First-principles data

[rev-vdW-DF2] rhombohedral Ta₆Zn₇ (space group R3̄m, no. 166): density of electronic states g(E) within roughly 0.4 eV on either side of the Fermi level = 0.566 states/eV per atom
[HSE06] Pt3Cu17AuZn3 (space group C2): density of electronic states g(E) within roughly 0.4 eV on either side of the Fermi level = 0.256 states/eV per atom
[SOGGA] tetragonal Ti₂WMn₃ (space group P4/mmm, no. 123), W_Mn⁰ center (8-fold site), periodic cell with 24 atoms: density of electronic states g(E) within roughly 0.4 eV on either side of the Fermi level = 0.708 states/eV per atom, degree of spin polarisation around E_F = -12.70 %, net spin magnetization integrated over the cell = 2.102 μ_B, largest local spin magnetic moment μ_spin = 0.745 μ_B
[r²SCAN+SOC] cubic Mo₃Zn (space group Pm3̄n, no. 223): density of electronic states g(E) within roughly 0.4 eV on either side of the Fermi level = 0.661 states/eV per atom
[r2SCAN] Sr3Pt8Zn (space group Cm), neutral Pt vacancy (site 2 of 4), 36-atom cell: density of electronic states g(E) within roughly 0.4 eV on either side of the Fermi level = 0.468 states/eV per atom
[LDA] trigonal Pd₆S (space group P3̄1c, no. 163), Pt_Pd center, 1/36 substitution: density of electronic states g(E) within roughly 0.4 eV on either side of the Fermi level = 0.679 states/eV per atom
[HSE12s] monoclinic SnSi₄C₂Ge₃ (space group Cm, no. 8), C_Si⁰ center (next to 1 C), periodic cell with 30 atoms: density of electronic states g(E) within roughly 0.4 eV on either side of the Fermi level = 0.096 states/eV per atom
[r2SCAN] orthorhombic Mg₆Sc₁₁MnSi₁₂ (space group Amm2, no. 38): density of electronic states g(E) within roughly 0.4 eV on either side of the Fermi level = 0.380 states/eV per atom, degree of spin polarisation around E_F = 7.42 %, largest local spin magnetic moment μ_spin = 4.065 μ_B